Simulation summary

crystal, space group, system, functional, remark, result
"Si(100)-p(2×2) (clean, buckled dimers)", -, "band of the rock of CH3 bonded to Si (mixed with the antisymmetric Si-C stretch of CH3 bonded to Si; the 2nd highest in wavenumber of 3 such; one mode per cell) at the reacting site after the step SiMe3Cl → SiMe3* + Cl*, 1.2 nm² cell", GGA-PBEsol, the product may have lower forms, wave number (harmonic) 719 cm-1
pristine Ru(0001) slab, -, "band of the torsion of CH3 bonded to two Ru (one mode per cell) at the reacting site after the step AlMe3 → AlMe2* + Me*, 1.0 nm² cell", rev-vdW-DF2, such values missed their lab check in r2SCAN+rVV10; the product may have lower forms, wave number (harmonic) 326 cm-1
pristine Al(111) slab, -, "band of the antisymmetric deformation of CH3 bonded to Si (mixed with the umbrella of CH3 bonded to N; 7 modes per cell) at the reacting site before the step SiMe3* → SiMe2* + Me* (earlier: SiMe3(NMe2) dissociates at its bond to NMe2), 1.1 nm² cell", GGA-PBEsol, such values missed their lab check in r2SCAN+rVV10, intensity-weighted band centre (harmonic) 1372 cm-1
3C-CSi, -, "C-on-Si antisite defect next to a B atom occupying a Si lattice site, 3C polytype, charge +1, Cs symmetry, local vibrational mode: the highest of 6, mainly a stretch of C-C", RPBE at r2SCAN's lattice, the structure may be metastable in r2SCAN, wave number within the harmonic approximation 1013 cm-1
amorphous InGaZnO4 surface carrying 6.9 × 10¹⁴ OH/cm², -, "band of the bend of OH bonded to two Zn (the higher in wavenumber of 2 such; one mode per cell) at the reacting site after the step O-H* + O-WF5* → (O)2WF4* + HF (earlier: WF6 binds at O-H and loses F as HF), 1.2 nm² cell", GGA-PBEsol, "such values missed their lab check in r2SCAN+rVV10; one small patch, and a learned potential made the glass; the product may have lower forms", wave number (harmonic) 951 cm-1
hexagonal La2O3, P-3m1, "interstitial H, charge -1, D3d symmetry, local vibrational mode: the highest of 3, 2-fold degenerate", PBEsol at r2SCAN's lattice, -, "harmonic vibrational frequency (70-site supercell, single k-point) 958 cm-1"
wurtzite AlN, P63mc, "B on Al's site next to Ca on Al's site, charge -1, Cs symmetry, local vibrational mode: the highest of 3, mainly a stretch of N-B", PBEsol at r2SCAN's lattice, -, wave number within the harmonic approximation 1095 cm-1
pristine Mo(110) slab, -, "band of the C-H stretch of CH2 bonded to C and three Mo (the lower in wavenumber of 2 such; one mode per cell) at the reacting site after the step Et* → CH2=CH2* + H* (earlier: Et is adsorbed alone), 1.1 nm² cell", GGA-PBEsol, such values missed their lab check in r2SCAN+rVV10; the product may have lower forms, wave number (harmonic) 2316 cm-1
cubic TeZn, -, "Zn vacancy next to an Al atom occupying a Zn lattice site, charge -1, Cs symmetry, local vibrational mode: the highest of 3, mainly a stretch of Te-Al", HSE06 at r2SCAN's lattice, -, "harmonic vibrational frequency (64-site supercell, single k-point) 334 cm-1"
"hydrogen-terminated Si0.5Ge0.5(100) (2×1 reconstruction, one hydrogen atom at each end of every dimer)", -, "band of the rock of CH3 bonded to N (mixed with the rock of CH3 bonded to C; the higher in wavenumber of 2 such; 3 modes per cell) at the reacting site after the step Si-H* + Hf(NEtMe)4 → Si-Hf(NEtMe)3* + HNEtMe, 1.2 nm² cell", GGA-PBEsol, one random arrangement of the alloy; the product may have lower forms, intensity-weighted band centre (harmonic) 1204 cm-1
OH-terminated α-Al2O3(0001) with 15.3 bridging OH nm⁻², -, "band of the O-H stretch of hydrogen-bonded OH bonded to two Al and Ti (the lower in wavenumber of 2 such; one mode per cell) at the reacting site after the step O-SiMe3* + TiCl4 → O-TiCl3* + SiMe3Cl (earlier: SiMe3(NMe2) binds at O-H and loses NMe2 as HNMe2), 1.4 nm² cell", r2SCAN+rVV10, such values missed their lab check in r2SCAN+rVV10; the product may have lower forms, wave number (harmonic) 3427 cm-1; harmonic wavenumber with deuterium substituted for hydrogen 2495 cm-1
wurtzite GaN, -, "B atom occupying a Ga lattice site next to an Al atom occupying a Ga lattice site, charge +1, Cs symmetry, local vibrational mode: the 10th highest of 10 found about its light atoms, in a phonon gap", r²SCAN, "its lab check passed, but had no case like this; further local modes may be missing", wave number within the harmonic approximation 383 cm-1
zinc-blende GaP, F-43m, "O on P's site next to Si on Ga's site, charge 0, Cs symmetry, local vibrational mode: the highest of 6, shared by the defect's Si and O", HSE06 at r2SCAN's lattice, -, "harmonic vibrational frequency (64-site supercell, single k-point) 900 cm-1"
rhombohedral AlLaO3, -, "Sr atom occupying a La lattice site next to a N atom occupying an O lattice site, charge +2, C1 symmetry, local vibrational mode: the 2nd highest of 3 found about its light atoms, mainly a stretch of O-N", r²SCAN, "its lab check passed, but had no case like this", wave number within the harmonic approximation 897 cm-1; harmonic wavenumber after ¹⁴N → ¹⁵N isotopic substitution at the defect N atom 892 cm-1; harmonic wavenumber ν̃ with a nearby oxygen-16 atom replaced by oxygen-18 869 cm-1
bare monoclinic ZrO2(-111), -, "band of the Hf-O stretch of O bonded to Hf and two Zr (mixed with the skeletal bend at Zr bonded to seven O; one mode per cell) at the reacting site before the step HfCl3* → HfCl2* + Cl* (earlier: HfCl4 dissociates at its bond to Cl), 1.3 nm² cell", rev-vdW-DF2, such values missed their lab check in r2SCAN+rVV10, wave number (harmonic) 659 cm-1
α-cristobalite SiO2(101) slab bearing 4.9 single silanols (≡Si-OH) per square nanometer of surface, -, "band of the symmetric B-O stretch of OH bonded to B (mixed with the Si-O stretch of O bonded to B and Si; motion of the slab's own bonds; one mode per cell) at the reacting site before the step B-O-H* + Hf(NMe2)4 → B-O-Hf(NMe2)3* + HNMe2 (earlier: BCl3 binds at O-H and loses Cl as HCl, then H2O replaces the grafted group's Cl with OH, releasing HCl (twice)), 1.6 nm² cell", GGA-PBEsol, "such values missed their lab check in r2SCAN+rVV10; less sure, as it couples to atoms that were held", wave number (harmonic) 733 cm-1
ZB AsGa, -, "Sn atom occupying a Ga lattice site next to a B atom occupying a Ga lattice site, charge +1, Cs symmetry, local vibrational mode: the 2nd highest of 3", HSE06 at r2SCAN's lattice, -, "harmonic vibrational frequency (64-site supercell, single k-point) 533 cm-1"
otherwise H-covered Si0.75Ge0.25(001)-2×1, -, "gain peak (mostly the symmetric Si-H stretch of SiH3 bonded to Si) in the infrared difference spectrum (after less before, reacting groups only, field normal to the surface, 20 cm-1 line width) of the step Si2H6(g) → SiH3* + SiH3* (at the two atoms of one dimer (bare Si and bare Si)), 2.4 nm² cell", r2SCAN+rVV10, the product may have lower forms, wave number (harmonic) 2197 cm-1
polar orthorhombic HfO2, "Pca21, #29", "Si atom occupying a Hf lattice site, charge -1, C1 symmetry, local vibrational mode: the only one, mainly a stretch of O-Si", r²SCAN, "its lab check passed, but had no case like this; may lie within the host's longitudinal optical band", "wave number within the harmonic approximation 828 cm-1; harmonic vibrational frequency with silicon-30 substituted for the defect's silicon-28 atom 823 cm-1; ω_harm (¹⁶O→¹⁸O, one O at 1.68 Å from defect Si) 801 cm-1"
(0001) face of beta-Si3N4 carrying 6.0 NH2 sites and 6.0 NH sites per nm², -, "band of the Ru-N stretch of NH bonded to Ru and Si (mixed with the skeletal bend at Si bonded to four N; one mode per cell) at the reacting site after the step N-H* + Ru(EtCp)(dmpd) → N-Ru(EtCp)* + Hdmpd (dmpd = 2,4-dimethylpentadienyl), 1.5 nm² cell", rev-vdW-DF2, "such values missed their lab check in r2SCAN+rVV10; the product may have lower forms; less sure, as it couples to atoms that were held", wave number (harmonic) 663 cm-1
wurtzite OZn, "P63mc, #186", "Sn atom occupying a Zn lattice site next to a Si atom occupying a Zn lattice site, charge +2, Cs symmetry, local vibrational mode: the 2nd highest of 6", r²SCAN, "its lab check passed, but had no case like this", wave number within the harmonic approximation 849 cm-1; harmonic vibrational frequency with silicon-30 substituted for the defect's silicon-28 atom 837 cm-1
CuAu-I ordered InGaAs2, P-4m2, "Zn on Ga's site next to interstitial H, In and Ga in alternate (001) planes (the real alloy is mostly random), charge 0, Cs symmetry, local vibrational mode: the 3rd highest of 3, a bend or wag of H across its bond to As", HSE06 at r2SCAN's lattice, -, "harmonic vibrational frequency (64-site supercell, single k-point) 388 cm-1"
zinc-blende CdTe, F-43m, "vacancy of Cd next to interstitial H, charge +1, Cs symmetry, local vibrational mode: the 3rd highest of 3 found about its light atoms, a bend or wag of H across its bond to Te", RPBE at r2SCAN's lattice, -, "harmonic vibrational frequency (64-site supercell, single k-point) 366 cm-1"
molybdenite (MoS2), "P63/mmc, #194", "C atom occupying a S lattice site next to a C atom occupying a S lattice site, 2H polytype, at the measured lattice, charge -1, D3h symmetry, local vibrational mode: the 2nd highest of 5, shared by the defect's C and C, 2-fold degenerate", r²SCAN, -, "wave number within the harmonic approximation 699 cm-1; harmonic vibrational wavenumber (fewer displacements, as in the comparison of functionals) 701 cm-1; harmonic wavenumber for ¹²C → ¹³C isotopic substitution at both C sites of the defect 675 cm-1"
c-BN, -, "B self-interstitial, charge -1, Cs but nearly C2v symmetry, local vibrational mode: the highest of 3, mainly a stretch of N-B", HSE06 at r2SCAN's lattice, -, wave number within the harmonic approximation 1709 cm-1
zincblende InP, "F-43m, #216", "H interstitial next to a B atom occupying an In lattice site, charge +1, C3v symmetry, local vibrational mode: the 5th highest of 10, mostly of atoms other than the defect's H and B", r²SCAN, -, wave number within the harmonic approximation 369 cm-1; harmonic LVM frequency for ¹⁰B instead of ¹¹B at the defect B site 369 cm-1